TiN (#225), pulled along [111] under a steady isostatic pressure of 4 GPa, otherwise free to deform, stress and strain zeroed after pressurization / GGA-PBEsol (remark: not checked against measurements; in r2SCAN an instability sets in before the peak) / tensile σ<sub>ideal</sub> (first true-stress peak) 114.7 GPa / nominal tensile strain at the stress maximum 42.5 %
gas-phase reaction CH3NH2 → CH2NH2 + H / a collision-limit estimate on CCSD(T)//PBE0-D3(BJ) with Lindemann falloff (remark: not checked against measurements) / log10 of the upper limit to the rate constant in s⁻¹ at 300 °C in 100 Pa of N<sub>2</sub> -19.4